First-principles data

PBEsol predicts that substitutional Al on the Ni site at the Σ3 (112)[11̄0] symmetric tilt grain boundary of CsCl-type NiAl (0.80 nm² per antisite atom) (remark: not checked against measurements) has a segregation energy at the most stable site, relative to a substitutional site in bulk NiAl (negative = favorable segregation) of -0.50 eV.